Computed values

According to r²SCAN, with independent particles, Bi in C2/m has a film's extinction coefficient k at 193 nm of 1.80, a film's refractive index n at 193 nm of 0.91 and a thickness for an optical density of 3 at 193 nm of 63 nm.
At the r²SCAN+D4 with the gap of HSE06, with independent particles level, orthorhombic Nd₂HPO₂ in Cmcm, No. 63 shows a film's extinction coefficient k at 193 nm of 0.98 and a film's refractive index n at 193 nm of 2.69.
According to r²SCAN with the gap of HSE06, with independent particles, orthorhombic Ni₂CrMoO₈ in Amm2, No. 38 has a film's extinction coefficient k at 193 nm of 1.22 and a film's refractive index n at 193 nm of 2.21.
According to r²SCAN, with independent particles, cubic Co₂₀Ga₃B₆ in Fm3̄m, No. 225 has a film's extinction coefficient k at 193 nm of 1.89, a film's refractive index n at 193 nm of 1.88 and a thickness for an optical density of 3 at 193 nm of 56 nm.
According to r²SCAN with the gap of HSE06, with independent particles, SrMgNiH4 in P213 has a film's extinction coefficient k at 193 nm of 0.53 and a film's refractive index n at 193 nm of 1.93.
According to r²SCAN with the gap of HSE06, with independent particles, GeSeS in Cc has a film's extinction coefficient k at 193 nm of 1.65 and a film's refractive index n at 193 nm of 2.42.
At the r²SCAN with the gap of HSE06, with independent particles level, monoclinic SrCa₆Pd₃O₁₂ in C2, No. 5 shows a film's extinction coefficient k at 193 nm of 1.18 and a film's refractive index n at 193 nm of 2.25.
At the r²SCAN with the gap of HSE06, with independent particles level, olivine-type Mn₂SiS₄ in Pnma, No. 62 shows a film's extinction coefficient k at 193 nm of 1.30 and a film's refractive index n at 193 nm of 2.69.